DFT results

Formula	Symmetry	Method	Surface energy [J/m²]
LaCuSb2(103) surface	P4/nmm, No. 129	r2SCAN	0.78